Simulation summary

anatase-type SnO2 (I41/amd), (001) surface, 15.6 Å film
functional: HSE06
remark: doubtful: the step to a band edge, which was taken from another method's bands, may not hold here
ionisation energy: 7.49 eV
experimental value: SnO2 (P42/mnm): ionisation energy = 7.9 eV (valence band maximum relative to vacuum)

cubic TiPtSi (F-43m), (110) facet, 8.3-Å-thick slab
functional: optB88-vdW
remark: doubtful: it includes the strain energy of another functional's geometry
γ_surf: 2.32 J/m²

In2TeSe (C2/m), sheet, 2 layers
functional: r2SCAN+D3(BJ)
electron affinity (EA): 3.97 eV

Co4Al3Ga (Im-3m)
functional: r2SCAN
polycrystalline longitudinal sound velocity: 7.206 km/s
polycrystalline shear wave velocity: 4.215 km/s
Debye temperature (elastic): 619.9 K

orthorhombic Al4PAs3 (Amm2)
functional: SevenNet-l3i5 (machine-learned potential)
incompressibility: 72 GPa

orthorhombic LaNdZr2O7 (Imma)
functional: PBEsol
maximum site-projected spin moment: 2.830 μB
formation energy referenced to the Fd-3m phases of Nd2Zr2O7 and La2Zr2O7: 1.519 meV per atom

rhombohedral MgZnO2 (R3m), (11-20) facet, 6.5-Å-thick slab
functional: PBE+D3(BJ)
electron affinity (EA): 3.60 eV

rhombohedral ZnAl3C3 (R3m)
functional: LDA
mean density of states in a window of roughly ±0.2 eV centred on E_F: 0.455 states/eV per atom

monoclinic Ge3SiO8 (C2/m)
functional: PBEsol
lattice parameter along the a axis: 8.719 Å
length of lattice vector b: 5.669 Å
c lattice constant: 4.375 Å
ρ: 5.743 g/cm^3
average nearest-neighbor distance: 1.826 Å
lattice parameter β (conventional cell): 90.19 deg

L10 PdPt, neutral O_{i}, Pt-rich limit, 32-atom supercell
functional: SevenNet-l3i5 (machine-learned potential)
E_f: 0.72 eV

LiGaS2 (Pmn21), (100) surface, 13.3 Å film
functional: PBEsol
γ_surf: 0.39 J/m²

SnGe4C (P3m1)
functional: optB88-vdW
remark: doubtful: it includes the strain energy of another functional's geometry
formation energy from the elements: 0.52 eV/atom

rock-salt HfN (Fm-3m), neutral N interstitial, 32-atom cell, Hf-rich
functional: PBEsol
E_f: 6.88 eV

NiCuAl (I4mm), (110) surface, 6.2 Å film
functional: LDA
computed band gap: 0.00 eV

tetragonal BaCu2As2 (I4/mmm), (101) facet, 3.9-Å-thick slab
functional: PBE
remark: doubtful: it includes the strain energy of another functional's geometry
γ_surf: 0.58 J/m²

tetragonal K5NaAu2O2 (I4/mmm)
functional: r2SCAN
remark: doubtful: it includes the strain energy of another functional's geometry
formation energy from the elements: -0.85 eV/atom

hexagonal HfWN2 (P-6m2)
functional: PBEsol
C13: 169.9 GPa
C33: 657.0 GPa
C44: 204.7 GPa
Poisson's ratio (Voigt–Reuss–Hill average): 0.234
polycrystalline longitudinal sound velocity: 6.354 km/s
polycrystalline shear wave velocity: 3.745 km/s

rhombohedral Mg2Cd2HgTe5 (R3m), Sb_{Cd} (site 1 of 2), doped with 16.7% antimony
functional: vdW-DF-cx
remark: doubtful: the moment doesn't fit the electron count, so bands are partly filled on this k-mesh
computed max. energy gap near E_F: 0.767 eV
computed gap between the highest occupied and lowest unoccupied levels: 0.000 eV

tetragonal SrPbGe2O6 (P4/mmm)
functional: revTPSS
computed band gap: 0.00 eV

PdNb2S3Se3, neutral V_{Nb} (next to 4 S and 3 Se) in a sheet, vs. pure elements, 27 atoms/cell
functional: r2SCAN
E_f: 5.93 eV

CdHgZnTe3, slab cut parallel to the (010) plane, ~9 Å thick ({100} of the parent tetragonal lattice), outermost Te replaced by S
functional: PBEsol
ionisation energy: 5.55 eV

trigonal Hf3CN2 (P-3m1), neutral V_{Hf} (next to 6 N), periodic cell with 24 atoms
functional: WC
mean density of states in a window of roughly ±0.4 eV centred on E_F: 0.169 states/eV per atom

NiWO4 (P2/c), (001) surface, 9.8 Å film
functional: PBEsol
electron affinity (EA): 6.01 eV

Nb2SC MAX phase (P63/mmc)
functional: r2SCAN
mean density of states in a window of roughly ±0.2 eV centred on E_F: 0.393 states/eV per atom

monoclinic Bi2Sb4Se6Te3 (C2/m), 2D sheet, 2-layer slab
functional: PBE+D3(BJ)
ionisation energy: 5.22 eV

tetragonal RhPb2 (I4/mcm)
functional: PBEsol
mean density of states in a window of roughly ±0.2 eV centred on E_F: 0.543 states/eV per atom

corundum-type titanium(III) oxide, (0001) facet, 4.7-Å-thick slab
functional: SevenNet-l3i5 (machine-learned potential)
γ_surf: 1.07 J/m²

rhombohedral SiGe (R3m), neutral V_{Si} (next to 1 Ge and 3 Si), +2.4% biaxial strain in the (0001) plane (cubic {111}), 32-atom supercell, Si-rich conditions
functional: r2SCAN
remark: doubtful: it includes the strain energy of another functional's geometry
E_f: 3.31 eV

tetragonal CoNi2Si6 (I4/mmm), (100) facet, 5.7-Å-thick slab
functional: PBE
γ_surf: 1.50 J/m²

Zr4Ge3Sn (P3m1), Sb substituting for Ge (next to 3 Sn and 3 Zr), under +2.4% of biaxial strain in the (0001) plane (on the ordered crystal's own axes), 8.33% Sb
functional: PBEsol
lattice parameter along the a axis: 3.654 Å
c lattice constant: 15.26 Å
mean distance between the dopant and its 6 nearest neighbours: 2.842 Å
relative variation of the volume per atom: 0.716 %

orthorhombic LaSO (Cmce), (110) facet, 5.4-Å-thick slab
functional: PBE+D3(BJ)
ionisation energy: 4.10 eV

4H-silicon carbide (P63mc), (10-10) facet, d_slab = 8.1 Å, hydrogen termination
functional: PBE
computed smallest valence-to-conduction band gap at the same k-point: 2.763 eV
experimental value: bulk SiC (cubic, F-43m): smallest direct gap = 6.0 eV (300 K)